Calculated properties

With GW (G0W0@PBEsol), we obtain for BaPbZr2O6 (space group Pmm2, No. 25) a theoretical minimum direct band gap of 4.693 eV.
Calculations on Ba2AuGaO4 (space group P4/mmm, No. 123) with WC (remark: doubtful: it includes the strain energy of another functional's geometry) yield a formation energy of -1.7 eV atom⁻¹.
Calculations on TiTa2Nb3N6 (space group P3m1) (-0.8% biaxial strain in the (0001) plane) with LAK yield a near-Fermi-level density of states (DOS, window half-width ≈ 0.4 eV) of 0.267 states/eV per atom.
Calculations on GeTiO4 (space group P312, No. 149) (+0.5% isotropic strain within the (0001) plane) with DFT-PBEsol (remark: doubtful) yield a hole effective mass (harmonic mean over directions) of 2.465 m_0.
Calculations on TiPdZn2 (space group Fm-3m) (+0.8% uniaxial strain along [110]) with PET-MAD-S 1.6 (machine-learned potential) yield an E_strained − E_unstrained of 0.204 meV per atom and an applied uniaxial stress (σ > 0 for tension) of 0.606 GPa.
With DFT-PBEsol, we obtain for Sc2BGe2 (space group I4/mmm) a volume of 18 Å³/atom.
Calculations on SiGe (space group P-6m2, No. 187) with DFT-PBEsol yield a Debye temperature from elastic constants of 449.3 K.
With DFT (LDA), we obtain for MgCu4Sn (space group F-43m) (-1% uniaxial strain along [110]) a near-Fermi-level density of states (DOS, window half-width ≈ 0.2 eV) of 0.147 states/eV per atom.
With DFT-PBE, we obtain for Zn2SSe (space group P-4m2, No. 115) (+2% isotropic strain within the (001) plane) a wavenumber of the lowest-lying optical phonon at the Brillouin zone centre (negative if imaginary) of 83.73 cm⁻¹, an average high-frequency dielectric constant of 6.664 and an orientationally averaged refractive index in the long-wavelength limit of 2.582.
Calculations on In2GaAl3N6 (space group Cm, No. 8) (shear strain of +1.5% between the [100] and [010] directions) with PBE+D3 yield an electron band mass of 0.21 m_0.
With DFT-PBEsol, we obtain for TiNb4VN6 (space group P3m1, No. 156) a unit cell dimension a of 3.035 Å, a c-axis length of 15.00 Å, a crystallographic density Dx of 7.697 g/cm³ and a nearest-neighbor distance averaged over all atoms of 2.135 Å.
With DFT-PBEsol, we obtain for MnCoAs (space group P4/nmm, No. 129) a largest single-site spin moment (m_max) of 2.924 μB.
Calculations on NaMgAs (space group P4/nmm, No. 129) (-1.5% strain along the [100] axis, no transverse cell relaxation) with DFT-HSE06 yield a theoretical minimum direct band gap of 1.791 eV.
With MACE-MPA-0 (machine-learned potential), we obtain for RhCo2Ni (space group P3m1, No. 156) a wavenumber of the lowest-lying optical phonon at the Brillouin zone centre (negative if imaginary) of 100.7 cm⁻¹.
Experimentally, AlP (F-43m) has an electronic permittivity of 7.56. With PBE+D4, we obtain for 2H-AlP an average high-frequency dielectric constant of 8.201.
Calculations on a sheet of GeSc2Te4 with DFT-PBEsol (remark: doubtful: the k-mesh, or the interpolation on it, may be too coarse) yield a work function Φ of 5.1 eV.
Calculations on hcp Ir (space group P63/mmc, No. 194) (ε_biax = +2% in the (0001) plane, all other strains zero) with DFT (LDA) (remark: doubtful) yield a ⟨vF⟩ of 5.033 10⁵ m/s.
Calculations on WMo (space group Cmme, No. 67) (+1.6% isotropic strain within the (001) plane) with SevenNet-0 (machine-learned potential) yield a volume of 16 Å³/atom.
With optB88-vdW, we obtain for WS3 (space group P-421m) (at 1 GPa) a volume of 29 Å³/atom.
Calculations on Y6ScInN8 (space group C2/m) (+4.5% uniaxial strain along [100]) with WC yield a theoretical minimum direct band gap of 0.589 eV.
With DFT (LDA), we obtain for RbAg2SbTe4 (space group I-42m, No. 121) a volume of 34 Å³/atom.
With DFT (LDA), we obtain for a two-dimensional crystal of SnGeSb4Se8 (remark: doubtful: the gap is so narrow that the bands may be crossed or inverted) a theoretical minimum direct band gap of 0.320 eV.
When unstrained CdS (phase not stated) is measured, the electron mass is 0.2 m_e (isotropic). Calculations on zinc-blende CdS (+3% isotropic strain within the (111) plane) with DFT (LDA) yield an electron band mass of 0.08 m_0.
Calculations on a sheet of MoS2 (-0.8% biaxial strain in its plane) with DFT-PBEsol yield an electron affinity of 4.0 eV.